Computed values

Crystal, Symmetry, Theory, Result
Hf5Rh6Pd, Immm, r²SCAN, avg. Bader vol. (Hf) 12.7 Å^3; avg. Bader vol. (Rh) 19.7 Å^3; avg. Bader vol. (Pd) 17.9 Å^3
Ba₂YInTe₅, "Cmc2₁, No. 36", r2SCAN+rVV10, avg. Bader vol. (Ba) 28.7 Å^3; avg. Bader vol. (Y) 16.8 Å^3; avg. Bader vol. (In) 23.2 Å^3; avg. Bader vol. (Te) 45.8 Å^3